First-principles data

## reaction RuCp2* → Ru(Cp)* + (Cp)* on Ru(0001) precovered with 10.1 H per nm², periodic surface cell of 1.59 square nanometres
harmonic transition-state theory on r2SCAN+rVV10//rev-vdW-DF2 results
remark: the same calculation in rev-vdW-DF2 missed its lab check on clean surfaces' barriers; the search may have missed a lower arrangement of the layer; DFT didn't follow the whole path; may be too fast, as any rise to the separated fragments isn't counted
log10 of the rate constant of the forward reaction in s⁻¹ at 200 °C: -1.6
log10 of the rate constant of the forward reaction in s⁻¹ at 300 °C: 0.8
log10 of the rate constant of the forward reaction in s⁻¹ at 400 °C: 2.5
log10 of the reactive uptake coefficient at 300 °C, excluding site blocking by the layer: -5.1

## H-transfer step from adsorbed CH3CH2CH3 to the Mo(321) surface, CH3CH2CH3* → CH3CH2CH2* + H*
harmonic transition-state theory on optB88-vdW//rev-vdW-DF2 results
remark: the same calculation in rev-vdW-DF2 missed its lab check on barriers
log10 of the rate constant of the forward reaction in s⁻¹ at 200 °C: 7.9
log10 of the rate constant of the forward reaction in s⁻¹ at 300 °C: 8.7
log10 of the rate constant of the forward reaction in s⁻¹ at 400 °C: 9.3
log10 of the reverse rate constant in s⁻¹ at 300 °C, per site at unit coverages: 0.3
reactive sticking coefficient at 300 °C (log10): -3.0